Computed values

| Formula | Symmetry | System | Functional | Result |
|---|---|---|---|---|
| Si₃GeS₄Se₄ | P1 | - | r2SCAN+D3(BJ)-ATM | electron effective mass m* 1.12 m_0 |
| InGa3AsSb3 | R3m | -3% biaxial strain in the (0001) plane | PET-OMat-S (machine-learned potential) | lowest zone-center optical phonon frequency (negative if imaginary) 14.42 1/cm |